First-principles data

low-density non-crystalline InGaZnO₄ (mass density 4.75 g/cm³), In atom (bonded to 5 O; 2.72 Å from the defect) at interstitial H (charge +1; as a hydroxyl; nearest metals Ga at 2.4 Å, In at 2.7 Å, Zn at 2.9 Å, In at 2.9 Å and Zn at 3.2 Å) by LAK on r²SCAN geometries (remark: such values missed their lab check, which had only other elements; a learned potential made the glass) -> ¹¹⁵In NMR quadrupolar coupling parameter C_Q -209 MHz